| compound | symmetry | case | functional | calculated bandgap [eV] | experiment |
|---|---|---|---|---|---|
| Pd4AuCuSn2 | Pmmm | - | DFT-LDA | 0.00 | - |
| MoC (molybdenum monocarbide) | P63/mmc | lattice fixed to that of MoN | GGA-PBEsol | 0.00 | unstrained MoC (phase not stated): band gap 0 eV (a metal, no gap) |